Formula; Symmetry; Case; Method; Remark; Surface energy [J m-2]
orthorhombic MnFe₄(010) slab; Fmmm, No. 69; film thickness 3.9 Å; AM05; doubtful: it includes the strain energy of another functional's geometry; 3.12
monoclinic Sc₂CuGa₂(010) slab; C2/m, No. 12; film thickness 4.1 Å; r2SCAN; -; 1.62